formula  symmetry  functional  atomic volume [Å3/atom]
ordered Cs$_{0.5}$K$_{0.5}$NaTe  Pmma, orthorhombic  PBEsol  36.8